DFT results

Nb2TaTe6 (space group C2/m, No. 12)
functional: r2SCAN+rVV10
atomic volume: 26.6 Å³/atom

lacunar spinel Ti4GaS8
functional: r²SCAN
atomic volume: 19.2 Å³/atom